Q: What does r2SCAN + T-matrix and Boltzmann transport give for interstitial Co in zinc-blende GaAs in F-43m (charge +1, 2 unpaired electrons, no free-carrier scattering) (remark: this method missed its lab check on dopants that give free carriers; the defect's scattering is probably a little low; leaves out scattering by the defect's spin or reorientation)?
A: The critical defect concentration for a 10% drop in κ_L at 300 K is 2.6e+19 per cm³ and the critical defect concentration for a 50% drop in κ_L at 300 K is 3.9e+20 per cm³.

Task: estimate the HSE06 ΔSCF on r2SCAN+rVV10 geometries result for a surface Zr atom (bonded to 6 O, and to N of the adsorbate; 1.4 Å below the adsorbate-free surface's top heavy atom; one of 2 alike) beside intact adsorbed benzotriazole on ZrO2(-111) (monoclinic, clean surface) (θ = 0.75 nm⁻²) (remark: its lab check passed, but had no case like this; less sure for a transition metal in a compound).
Answer: Zr 3d5/2 core-level shift with respect to the substrate line 0.08 eV

Q: What does r²SCAN give for an O atom (bonded to 2 In, 1 Ga and 1 Zn; 3.90 Å from the defect) at an O vacancy holding two H (charge +2; as one H on metal and a hydroxyl; the missing O was bonded to 2 In and 1 Zn; nearest metals In at 1.8 Å, Zn at 2.5 Å, Zn at 2.7 Å, In at 2.8 Å and Zn at 3.2 Å) in amorphous multicomponent oxide with In, Ga and Zn cations in a mole ratio of 2:1:2 (remark: not checked against measurements; a learned potential made the glass; the structure isn't a minimum in HSE06; includes a lasting rearrangement of the glass; without the cell's charged background, about 0.2 eV higher per unit of positive charge; with the core hole its sign may differ)?
A: The initial-state O 1s core-level shift (CLS) from the mean O binding energy in the defect-free film is 0.25 eV and the initial-state oxygen 1s core-electron binding energy minus that of the same atom without the defect is -0.24 eV.

Task: estimate the HSE06 ΔSCF on r2SCAN+rVV10 geometries result for an O atom (bonded to C, and to Hf of the surface) of intact adsorbed acetylacetone (enol) on hydroxylated monoclinic HfO2(001), with 7.6 bridging OH per nm² (coverage 0.95 per nm²) (remark: its lab check passed, but had no case like this; at best metastable, as a reacted form is lower).
Answer: binding energy E_b of the oxygen 1s level with respect to the vacuum level of the surface without adsorbates (calibrated to one measured line) 536.92 eV and O 1s core-level shift with respect to the substrate line 1.61 eV

Task: estimate the HISS result for a Ga dopant on a Hf site paired with a missing O atom in ordered Hf0.5Zr0.5O2 in Pc (O site, 2 Hf + 1 Zr neighbours at a mean 2.11 Å, net moment 1 μB at charge +2 and 0 μB at charge +1) (remark: such values missed their lab check).
Answer: relaxation energy in charge state +2, from the equilibrium geometry of charge state +1 1.48 eV, S_HR in charge state +2, from the geometry of charge state +1 45, accepting-mode phonon energy ħΩ for charge state +2, along the +2/+1 configuration coordinate 29 meV, relaxation energy in charge state +1, from the equilibrium geometry of charge state +2 1.59 eV, S_HR in charge state +1, from the geometry of charge state +2 45 and accepting-mode phonon energy ħΩ for charge state +1, along the +2/+1 configuration coordinate 31 meV

Task: estimate the r2SCAN ΔSCF on r2SCAN+rVV10 geometries result for an N atom (bonded to 2 C and Zr, and to Ti of the surface; one of 3 alike) of intact adsorbed ZrCp(NMe2)3 on bare C54-TiSi2(001) (coverage 0.64 per nm²) (remark: its lab check passed, but had no case like this; the thin slab distorts; the surface is metastable, as it has a lower form; at best metastable, as a reacted form is lower).
Answer: E_B(N 1s) (E_F = 0, calibrated to one experimental line) 398.81 eV

Q: What does r²SCAN give for a Zn atom (bonded to 4 O; 2.65 Å from the defect) at interstitial H (charge -1; as a hydroxyl; nearest metals In at 2.4 Å, In at 2.6 Å, Zn at 2.6 Å, Zn at 2.8 Å and Ga at 2.9 Å) in amorphous InGaZnO4 quenched at 270 K/ps (remark: such values missed their lab check; a learned potential made the glass; it may ionize in a larger cell; metals trap two of the electrons, and in HSE06 such forms are almost never as stable as charge +1; includes a lasting rearrangement of the glass; the sign means little, as η is near 1)?
A: The ⁶⁷Zn quadrupole coupling constant (C_Q) is -25.3 MHz and the EFG asymmetry parameter η is 0.92.

Q: What does r2SCAN+rVV10//rev-vdW-DF2 give for AlH3(N(CH3)3) adsorbed on Al-terminated γ-TiAl(110) precovered with 6.6 I per nm² (periodic surface cell of 1.37 square nanometres) (remark: the same calculation in rev-vdW-DF2 missed its lab check on clean surfaces; the layer rearranges into a higher form than its reference, and a lower one may exist; it may split as it lands; may include a further rebuilding of the surface; the slab's lower magnetic state isn't used; it binds differently on the clean surface)?
A: The E_ads − E_ads(clean surface), positive if weaker is 0.83 eV.

Q: What does r²SCAN give for an interstitial Fe atom in tetragonal hafnium silicate (HfSiO4) in I41/amd (remark: this charge state isn't settled)?
A: The shortest Fe–O bond length, q = +4 is 1.70 Å and the shortest Fe–O bond length, q = +3 is 1.91 Å.

Q: What does r2SCAN + T-matrix and Boltzmann transport give for Ag on Ge's site in zinc-blende GeSi in F-43m (ordered model, charge -1, no free-carrier scattering, 1e20 defects/cm³) (remark: this method missed its lab check on dopants that give free carriers; rough, as its electronic state depends on the k-points; the real, disordered material conducts heat much less well; sensitive to a small gap between the defect's levels)?
A: The avg. phonon-defect scattering rate (ΔM only, f = 0.5 THz) is 0.0023 ns⁻¹, the avg. phonon-defect scattering rate (ΔM only, f = 1 THz) is 0.043 ns⁻¹, the avg. phonon-defect scattering rate (ΔM only, f = 1.5 THz) is 0.28 ns⁻¹, the avg. phonon-defect scattering rate (ΔM only, f = 2 THz) is 1.6 ns⁻¹, the avg. phonon-defect scattering rate (ΔM only, f = 3 THz) is 20 ns⁻¹ and the avg. phonon-defect scattering rate (ΔM only, f = 4 THz) is 13 ns⁻¹.

Q: What does r²SCAN give for Cu on Y's site in cubic Y2O3 in Ia-3 (on the Y site with 6 O neighbours at a mean 2.28 Å, net spin 2 μB at charge 0 and 1 μB at charge -1, in a metastable form at charge 0) (remark: such energies were too low in their lab check)?
A: The E_em for electron capture at q = 0 (vertical, if radiative) is 2.36 eV and the Franck-Condon photoionization energy for electron release from charge -1 is 4.54 eV.

Task: estimate the PBEsol result for the band of the bend of NH bonded to two Si (the higher in wavenumber of 2 such; 3 modes per cell) at the reacting site before the step N-H* + HfI4 → N-HfI3* + HI on β-Si3N4(0001) surface terminated with 6.0 NH2 and 6.0 NH per nm² (slab model with a cell area of 1.5 nm²) (remark: not checked against measurements).
Answer: surface-normal component of the infrared intensity per cell 32 km/mol

Q: What does r²SCAN give for N trapped at a vacancy of C in Ti2AlC in P63/mmc (N next to 6 Ti)?
A: The smallest ħω of the three localized N modes in a rigid host lattice is 62 meV, the second-lowest of the three local vibrational mode energies of N (host atoms fixed) is 71 meV and the ħω_max of the three N modes (fixed host) is 71 meV.

Q: What does HSE06 give for Be on B's site next to C on B's site in h-BN in P63/mmc (at the measured lattice, charge -1, spin 1/2, about Cs symmetry, nucleus: B with 3 N at 1.44 to 1.45 Å, 2.47 Å from the atom with the most spin) (remark: in a test radical the isotropic part was over 25% off the all-electron value)?
A: The isotropic component of the boron-11 hyperfine interaction is 2.96 MHz and the A_dip(¹¹B) (A∥ = A_iso + 2A_dip) is 2.34 MHz.

Q: What does ωB97M-V/SMD//B3LYP-D4 give for the aqueous cleavage of the Si-H bond of SiF3-H by OH⁻ with N(CH3)4⁺ (3 further explicit waters, etchant at 1 mol/L, its parts already together, associative path) (remark: this method missed its lab check)?
A: The Gibbs energy change from the separated reactants to the first intermediate (adduct) at 25 °C is -83.8 kJ mol⁻¹, the ΔG of the second intermediate vs. separated reactants (adduct, 25 °C) is -51.1 kJ mol⁻¹, the Gibbs energy of the third transition state relative to the separated reactants (Si-H breaks and 3 H transfers, 25 °C) is 17.2 kJ/mol and the ΔG of the product complex vs. separated reactants (25 °C) is -165.3 kJ mol⁻¹.

Q: What does HSE06 ΔSCF give for a Si atom (bonded to 2 O at 1.63 to 1.64 Å and 2 Si at 2.37 to 2.44 Å; 4.6 Å from the defect's centre; 0.2 Å into the Si from the Si/SiO2 interface at the channel's upper face) at interstitial H (charge +1; 0.9 Å into the Si from the Si/SiO2 interface at the channel's upper face) in a stack of (001) silicon with HfO2 over an interlayer of SiO2 (remark: atoms' shifts narrowly missed their lab check; one small model of the interface; the frozen core made Si's shifts 12% too large in test molecules)?
A: The Si 2p core-level binding-energy shift ΔE_B from the average peak position inside the pristine silicon is 2.30 eV.

Q: What does rev-vdW-DF2 with HSE06 band edges give for a Te dopant on a Se site in orthorhombic antimony selenide (substitutional on Wyckoff site 4c, surrounded by 3 antimony atoms at a mean 2.87 Å, atoms taken from and returned to the pure elements) (remark: not checked against measurements)?
A: The formation energy ΔE_f with the Fermi level at the center of the bandgap is 0.41 eV and the favored charge state for the Fermi level at the gap center is 0.00 e.

Task: estimate the r²SCAN result for an interstitial O atom in hexagonal Ta5N6 in P63/mcm (alternative low-energy configuration, O coordinated to 4 Ta and 6 N, 1.79 Å from the closest Ta site of the defect-free lattice) (remark: the real crystal is probably full of vacancies, unlike this ideal one; rough, from a coarse k-mesh).
Answer: relaxation volume 9.6 Å³

Task: estimate the PBEsol result for a single tungsten adatom on Mo(110) whose surface layer is a quarter Ge (remark: not checked against measurements; the added element's arrangement is assumed).
Answer: lowest hopping diffusion barrier 1.057 eV and energy barrier for the exchange mechanism with a surface atom 0.374 eV

Q: What does PBEsol on r2SCAN geometries give for amorphous HfO2 with one added Na atom (+1 charge state, Fermi level at the middle of the gap, averaged over supercells using the most stable site in each) (remark: not checked against measurements; a learned potential made the glass; the glass settled further in some cells)?
A: The E_sol vs. bulk Na is -1.48 eV and the solution energy relative to a free sodium atom is -2.64 eV.

Task: estimate the r²SCAN result for Na solute in cubic AlOs in Pm-3m (element-rich limits at μ_i = μ_i(pure element) or where a vacancy formation energy reaches zero, other compounds neglected) (remark: this method missed its lab check; this route is in doubt).
Answer: equilibrium activation energy for diffusion by the Os vacancy mechanism, relative to its most stable site (Os-rich limit) 4.02 eV, activation energy for Al-vacancy-mediated diffusion at equilibrium under Os-rich conditions, referenced to the most stable site 6.91 eV, activation energy for Os-vacancy-mediated diffusion at equilibrium under Al-rich conditions, referenced to the most stable site 3.13 eV and equilibrium activation energy for diffusion by the Al vacancy mechanism, relative to its most stable site (Al-rich limit) 9.56 eV

Q: What does RPBE//rev-vdW-DF2 give for the reaction Ir(cyclo[CH2CH2CHCHCH2CHCHCH])(Cp)* → Ir(Cp)* + cyclo[CH2CH2CHCHCH2CHCHCH]* on Ir(100) (remark: this method puts whole depositions too far uphill; an adsorbate's ring lies on the surface, and has nearly left its metal)?
A: The energy of reaction with all species adsorbed separately is -1.51 eV.

Task: estimate the CCSD(T)//ωB97X-D3(BJ) result for the insertion channel of the gas-phase SiHCl + RhCl3 reaction leading to Rh(SiHCl2)Cl2 (remark: the same calculation in ωB97M-V missed its lab check on activation energies; a ground state's spin is unsure; its basis overbinds saddles with such heavy atoms, so the barrier is probably too low).
Answer: H(TS) − ΣH(isolated starting reactants) at 298 K for step 2 of 2 on the singlet path -372.0 kJ mol⁻¹

Q: What does HSE06-D3(BJ)//r2SCAN+rVV10 give for the reaction Sc* + 3 F* + CH3COOH(g) → Sc vacancy + ScF2(CH3COO)(g) + HF(g) at a top Sc atom (originally bonded to 5 F) on ScF3(100) slab at its fivefold-coordinated site (in-plane supercell area: 1.62 nm2) (remark: r2SCAN+rVV10 missed its lab check on which materials etch; includes a rearrangement of the surface; the vacancy's form may be peculiar to r2SCAN+rVV10)?
A: The overall energy of reaction per atom etched is 5.36 eV.

Task: estimate the LAK on r2SCAN geometries result for an In atom (with a share of the trapped electrons; neighbours O at 2.06, 2.22, 2.23 and 2.37 Å; nearest metal In at 2.93 Å; 1.95 Å from the defect) at an O vacancy holding one H (charge -1; as H on metal; the missing O was bonded to 3 In; nearest metals In at 1.7 Å, In at 1.9 Å, In at 2.3 Å, Zn at 3.0 Å and In at 3.8 Å) in a-In-Zn-O (cation ratio In:Zn = 5:1) (remark: such values missed their lab check, which had only other elements; a learned potential made the glass; it may ionize in a larger cell; metals trap two of the electrons, and in HSE06 such forms are almost never as stable as charge +1).
Answer: ¹¹⁵In C_Q -197 MHz and EFG asymmetry parameter η 0.84

Q: What does HSE06 give for a regular Si-Si bond with added H near the interface of SiO2 on Si0.75Ge0.25(001) strained to Si (1.6 Å into the Si0.75Ge0.25 from interface 1) (remark: one site in one model; not checked against measurements)?
A: The binding energy E_b referenced to an isolated H atom, positive for a bound state, with the defect charge unchanged at +1 is 2.68 eV, the E_bind(H) (relative to the isolated atom, ε_F at the VBM of Si0.75Ge0.25, positive if exothermic) is 1.56 eV and the E_b vs. free H atom (E_F = E_v + E_g/2 in Si0.75Ge0.25, > 0 if bound) is 1.10 eV.

Task: estimate the r2SCAN with a full core hole result for an O atom (neighbours Zn at 2.06 Å (which has 4 O), In at 2.12 Å (5 O), In at 2.16 Å (5 O), In at 2.52 Å (6 O); 1.9 Å from the defect) at an O vacancy (charge +2; the missing O was bonded to 3 In; nearest metals In at 1.9 Å, In at 2.2 Å, In at 2.5 Å, In at 3.0 Å and In at 3.2 Å) in a-In-Zn-O (cation ratio In:Zn = 2:1) (1 eV smearing, energy calibration from the experimental ZnO peak position) (remark: not checked against measurements; a learned potential made the glass).
Answer: σ_peak (O K-edge absorption, 1st of 5 peaks) 0.85 Mb, X-ray absorption cross-section σ at the 2nd of 5 O K-edge peaks 0.85 Mb, peak absorption cross section σ_peak at the oxygen K edge (3rd peak out of 5) 0.40 Mb, O K-edge NEXAFS peak height (absolute cross section, 4th of 5 peaks) 0.42 Mb and O K-edge NEXAFS peak height (absolute cross section, 5th of 5 peaks) 0.43 Mb

Task: estimate the PBE0-D3(BJ)/SMD//B3LYP-D4 result for the aqueous cleavage of the Ga-O bond of Ga(OH)2(H2O)-OGa(OH)2(H2O) (a cluster model of Ga2O3) by NH2OH (by its O) (3 further explicit waters, etchant at 1 mol/L, a path on which the metal first binds the new group) (remark: this method missed its lab check; the metal has fewer neighbors than in many solids, so may react far more easily than its film; the metal may hold too few waters; ωB97M-V's barriers on metals are below measured ones; forms with a further bridge, which can be much lower, were left out).
Answer: Gibbs free energy of activation ΔG‡ at 25 °C for the greatest climb from the reactants or any previously reached minimum 29.7 kJ mol⁻¹ and lg(k/s⁻¹) per bond from Eyring theory at 25 °C and c(etchant) = 1 mol/L 7.6

Q: What does scalar-relativistic ωB97M-V give for the Os–Hg pair (neutral atoms, isolated) (lowest-lying state found, measured from the free-atom dissociation limit) (remark: not checked against measurements)?
A: The interaction potential at an internuclear distance of 0.45 Å is 7971.6 eV, the interaction potential at an internuclear distance of 0.5 Å is 5538.1 eV, the interaction potential at an internuclear distance of 0.6 Å is 2853.3 eV, the interaction potential at an internuclear distance of 0.7 Å is 1587.1 eV, the interaction potential at an internuclear distance of 0.8 Å is 921.5 eV and the interaction potential at an internuclear distance of 0.9 Å is 552.3 eV.

Task: estimate the r2SCAN+rVV10 result for Fe-for-Te substitution in a freestanding 2H-phase MoTe2 monolayer (remark: not checked against measurements).
Answer: formation energy of the neutral defect with bcc Fe and solid Te as references 3.18 eV

Q: What does HSE06 ΔSCF on r2SCAN geometries give for an O atom (neighbours Ga at 1.90 Å (which has 5 O), Ga at 1.98 Å (4 O), In at 2.11 Å (5 O), Zn at 2.20 Å (5 O); 2.47 Å from the defect) at an O vacancy (charge 0; the missing O was bonded to 2 In and 2 Ga; nearest metals Ga at 1.6 Å, In at 1.8 Å, In at 2.5 Å, Ga at 2.8 Å and Zn at 2.9 Å) in amorphous In-Ga-Zn oxide (In:Ga:Zn = 2:3:1) (remark: not checked against measurements; a learned potential made the glass)?
A: The O 1s chemical shift in binding energy, referenced to the average of all O sites in the defect-free film is 0.43 eV.

Task: estimate the HISS result for an N vacancy with added O near the interface of Al2SiO5 on GaN(0001) (1.5 Å into the GaN from interface 1, the Ga face, (0001), of GaN against Al2SiO5) (remark: one site in one model; the defect moves or rebonds away from this site; includes a wider rearrangement of the stack; not checked against measurements).
Answer: E_bind(O) (relative to the isolated atom, ε_F at the VBM of GaN, positive if exothermic) 1.82 eV and E_b vs. free O atom (E_F = E_v + E_g/2 in GaN, > 0 if bound) 5.87 eV